Calculated properties

1. CuZr intermetallic (Pm-3m), (111)-plane biaxial strain: -1.5%: DFT (PBE) average Fermi velocity 3.077 10⁵ m/s, spin polarization ratio near the Fermi energy -9.12 %, maximum site-projected spin moment 0.177 μB, strain energy per atom 5.030 meV/atom, ⟨σ_∥⟩ (tension positive) -2.773 GPa
2. AuCuSnBi intermetallic (P3m1): DFT (PBEsol) (remark: doubtful) average Fermi velocity 7.896 10⁵ m/s
3. Ti3Ag intermetallic (Pm-3m): SCAN (remark: doubtful) average Fermi velocity 1.708 10⁵ m/s
4. 1T-palladium ditelluride, P = 3 GPa: PW91 (remark: doubtful) average Fermi velocity 6.316 10⁵ m/s
5. Se (Pmma): DFT (PBE) (remark: doubtful) average Fermi velocity 9.122 10⁵ m/s
6. TaTiSi2 (Cmmm): DFT (PBE) (remark: doubtful) average Fermi velocity 4.635 10⁵ m/s
7. hafnium titanium nitride HfTiN2 (P-6m2): DFT (PBE) (remark: doubtful) average Fermi velocity 4.033 10⁵ m/s
8. hcp cobalt metal (P63/mmc): DFT-LDA (remark: doubtful) average Fermi velocity 3.225 10⁵ m/s
9. AgSn2 intermetallic (Fm-3m): PW91 (remark: doubtful) average Fermi velocity 10.23 10⁵ m/s
10. CuAl3 intermetallic (P4/mmm): DFT (PBE) (remark: doubtful) average Fermi velocity 11.10 10⁵ m/s, Poisson's ratio (Voigt–Reuss–Hill average) 0.286, polycrystalline longitudinal elastic wave velocity v_l 6.247 km/s
11. GaInNSb (R3m): DFT-LDA (remark: doubtful) average Fermi velocity 10.05 10⁵ m/s
12. β-CuPd: DFT (PBEsol) average Fermi velocity 3.609 10⁵ m/s, polarization-averaged intraband plasma energy 5.668 eV, (ρλ)_avg over directions 9.373 10⁻¹⁶ Ω m²
13. platinum dialuminide (PtAl2) (P-3m1): DFT (PBEsol) (remark: doubtful) average Fermi velocity 7.276 10⁵ m/s
14. Ag3Sb (Pmm2), -2% biaxial strain in the (100) plane: DFT (PBE) (remark: doubtful) average Fermi velocity 8.917 10⁵ m/s, strain energy per atom 4.459 meV/atom
15. rock-salt tantalum(III) nitride: DFT (PBEsol) average Fermi velocity 10.15 10⁵ m/s
16. L12 Al3Lu, (001)-plane biaxial strain: +2%: r2SCAN meta-GGA (remark: doubtful) average Fermi velocity 7.487 10⁵ m/s
17. Mn2SeTe (P-6m2), uniaxial strain ∥ [0001]: -3.6%: DFT (PBEsol) average Fermi velocity 3.099 10⁵ m/s, maximum site-projected spin moment 3.616 μB, strain energy per atom 6.503 meV/atom, uniaxial stress (tension positive) -2.580 GPa
18. L12 In3Sc: DFT (PBEsol) (remark: doubtful) average Fermi velocity 5.744 10⁵ m/s
19. NiFe (Pm-3m): DFT-LDA (remark: doubtful) average Fermi velocity 2.230 10⁵ m/s
20. CSiV2 (R-3m): PW91 average Fermi velocity 2.810 10⁵ m/s
21. WSi2 (P6/mmm): DFT (PBEsol) (remark: doubtful) average Fermi velocity 7.478 10⁵ m/s
22. CoAgZn2 intermetallic (P4/mmm): DFT (PBEsol) average Fermi velocity 4.782 10⁵ m/s
23. WNi intermetallic (P4/mmm), (001)-plane biaxial strain: -3.6%: DFT (PBEsol) average Fermi velocity 4.048 10⁵ m/s, strain energy per atom 41.94 meV/atom, ⟨σ_∥⟩ (tension positive) -14.93 GPa
24. NiAs-type molybdenum mononitride: DFT-LDA (remark: doubtful) average Fermi velocity 3.769 10⁵ m/s